Simulation summary

LiInSSe (I212121) (+1.5% uniaxial strain along [100]) was studied in r2SCAN, where its volume equals 24.6 Å³ per atom.
ordered Cd<sub>0.25</sub>Zn<sub>0.75</sub>Te (R3m, no. 160) was studied in PBEsol, where its unit-cell edge length a equals 4.356 Å, its cell length c equals 42.94 Å, its crystal density equals 5.782 g cm⁻³, its mean distance to the closest neighbouring atom equals 2.646 Å, its shortest bond length from Zn to its first coordination sphere equals 2.621 Å and its maximum distance from Zn to its first-shell neighbors equals 2.652 Å.
AuIrTe<sub>2</sub> (R-3m, no. 166) was studied in LDA, where its min. optical phonon freq. at Γ (imag. as negative) equals 48.83 cm^-1.
LiAgIn<sub>2</sub>Se<sub>3</sub>Te (P1, no. 1) was studied in LDA (remark: doubtful: it includes the strain energy of another functional's geometry), where its E<sub>f</sub> equals -0.53 eV atom⁻¹.